DFT results

At the PET-OMat-S (machine-learned potential) level, In2Al2NP3 (space group Pmm2, no. 25) shows a formation energy of -0.40 eV per atom.
According to hybrid DFT (HSE06), BaHfN2 (space group P4/nmm) has a formation energy of -1.49 eV per atom.
According to DFT (LDA), Lu3O (space group P63/mcm, no. 193) (remark: doubtful: it includes the strain energy of another functional's geometry) has a formation energy of -1.57 eV per atom.
At the RPA@r²SCAN level, Ni5In2Sn (space group I4/mmm) shows a formation energy of -0.07 eV per atom.
According to DFT-PBEsol, Co6Al5Ga3 (space group Pm, no. 6) has a formation energy of -0.44 eV per atom.
According to DFT (r2SCAN), Hf2ScN (space group P63/mmc, no. 194) (remark: doubtful: it includes the strain energy of another functional's geometry) has a formation energy of -0.94 eV per atom.
According to HSE06+D3(BJ), W2TaS4Te2 (space group P3m1, no. 156) (remark: doubtful: it includes the strain energy of another functional's geometry) has a formation energy of -0.67 eV per atom.
According to r²SCAN-L, BaAgCl6 (space group R-3m, no. 166) (remark: doubtful: it includes the strain energy of another functional's geometry) has a formation energy of -1.18 eV per atom.
At the SevenNet-l3i5 (machine-learned potential) level, Ba3La3InO9 (space group R3, no. 146) shows a formation energy of -2.76 eV per atom.
According to DFT-PBEsol, Ca2ZnSn (space group Fm-3m, no. 225) has a formation energy of -0.52 eV per atom.
According to rev-vdW-DF2, Al4N2PSb (space group R3m, no. 160) has a formation energy of -0.64 eV per atom.
At the r²SCAN+D3(BJ)-ATM level, ScKSnS4 (space group Imma, no. 74) shows a formation energy of -1.28 eV per atom.